DFT results

the asymmetric 21.8° tilt grain boundary about [0001], (5 -8 3 0)/(1 -1 0 0) in hcp Ru; PBEsol (remark: not checked against measurements); EGB: 2.18 J/m²
fragmentation of gas-phase SiCl(SH)⁺ to SH⁺ and neutral SiCl; ωB97M-V//ωB97X-D3(BJ) (remark: not checked against measurements); D(0 K): 4.99 eV
a 5-atom Sn cluster on Ta(110), lowest form found, unreacted with the surface; PBEsol (remark: the same calculation in r2SCAN+rVV10 missed its lab check); −E_form per atom of the adsorbed cluster, relative to isolated adatoms (positive = stable): 0.33 eV; energy to remove one atom from the cluster as an isolated adatom: 0.22 eV; E_3 + E_2 − EN (adsorbed clusters, N the total number of atoms): 0.46 eV
isolated slab with 6 metal-atom layers built from bulk antipolar Pbca Hf0.5Zr0.5O2 in the (010) orientation, indices for lattice parameters 10.0, 5.2 and 5.1 Å, cation planes alternately Hf and Zr, ε_biaxial = -3%, pristine surfaces; PBEsol on r²SCAN+rVV10 geometries (remark: not checked against measurements); specific surface energy (mean of both faces, relative to the equally strained crystal): 1.83 J/m²; energy above the unstrained bulk P21/c phase: 562.0 meV per cation; total energy of the uncleaved crystal at matching strain relative to that of undeformed monoclinic bulk (space group P21/c): 106.9 meV per cation; magnitude of the vacuum-level offset between the two faces: 0.03 eV
CF2 adsorbed on a bare RuAl(110) slab, undissociated, 1.00 molecules/nm²; vdW-DF2 (remark: at best metastable, as a reacted form is lower in r2SCAN+rVV10); minimum C-Ru distance between adsorbate C and surface Ru: 2.09 Å
gas-phase ion-pair formation e⁻ + acnac → CH3CCHC(O)CH3⁻ + NMe⁺ (rearranged) + e⁻, parent molecule: the neutral radical of the 4-methylamino-3-penten-2-onato ligand; PBE0-D3(BJ)//ωB97X-D3(BJ) (remark: not checked against measurements); thermochemical reaction threshold ΔE(0 K): 10.35 eV
process GaI(g) + e⁻ → Ga⁺(g) + I(g) + 2e⁻; CCSD(T)//ωB97X-D3(BJ) (remark: not checked against measurements); thermochemical reaction threshold ΔE(0 K): 9.35 eV
amorphous form of InGaZnO4, O atom (bonded to 1 In, 1 Ga and 2 Zn; 2.86 Å from the defect) at an O vacancy holding two H (charge 0; as two H on metals; the missing O was bonded to 3 In and 1 Zn; nearest metals In at 2.1 Å, In at 2.3 Å, Zn at 2.3 Å, In at 2.4 Å and Zn at 2.9 Å); HSE06 on r²SCAN geometries (remark: such values missed their lab check; a learned potential made the glass; includes a lasting rearrangement of the glass); ¹⁷O QCC (C_Q): 4.05 MHz
amorphous Si2N2O with surface concentrations [NH2] = 1.7 nm⁻², [OH] = 3.4 nm⁻² and [NH] = 3.4 nm⁻², etch step (*NH)(*O)SiF2 + HCl(g) → (*O)SiClF2···*NH2 (HCl adding across the Si-N back bond; once the site has reacted with 1 HF), at the Si initially coordinated to two F (1.58, 1.60 Å), one O (1.62 Å) and one N (1.68 Å), 1.18 nm² surface cell; HSE06-D3(BJ)//r²SCAN+rVV10 (remark: its edge-sharing tetrahedra may be unusually reactive; one patch of a glass that a learned potential made; one site of one small amorphous model; other bonds change too; the surface is metastable, as it has a lower form); calculated band gap of the thin slab with adsorbed products, including surface states: 5.29 eV
amorphous TiO2 with 4.1 OH/nm², reaction O-H* + RuCpEt(CO)2 → O-RuEt(CO)2* + CpH (RuCpEt(CO)2 = dicarbonyl(cyclopentadienyl)(ethyl)ruthenium), cell footprint 1.46 nm², gas pressure set to 10 Pa; transition-state theory on optB88-vdW//r²SCAN+rVV10 (remark: r2SCAN+rVV10 missed its lab check on sticking probabilities; a higher saddle may lie on the way; one patch of a glass that a learned potential made; with estimated vibrations); log10 of the net rate per site in s⁻¹ at 150 °C, ignoring competing reactions: -5.1; log10 of the net rate per site in s⁻¹ at 250 °C, ignoring competing reactions: -3.9; log10 of the net rate per site in s⁻¹ at 350 °C, ignoring competing reactions: -3.0; log10 of the net rate per site in s⁻¹ at 450 °C, ignoring competing reactions: -2.5
wurtzite-type Al0.67Sc0.33N with lanthanum substituted on 16.7% of the cation sites, (0001) epitaxial film, 0% biaxial strain, alloy modeled by one Al24Sc16La8N48 SQS; r²SCAN+rVV10 (remark: this method missed its lab check); ε∞ perpendicular to c: 5.84; high-frequency dielectric constant parallel to the c axis: 5.95
amorphous In-Ga-Zn oxide (In:Ga:Zn = 4:1:1), O atom (bonded to 3 In and 1 Zn; 2.53 Å from the defect) at interstitial H (charge +1; as a hydroxyl; nearest metals Zn at 2.4 Å, In at 2.5 Å, In at 2.6 Å, In at 2.7 Å and In at 2.7 Å); LAK on r²SCAN geometries (remark: such values missed their lab check; a learned potential made the glass); ¹⁷O QCC (C_Q): 3.76 MHz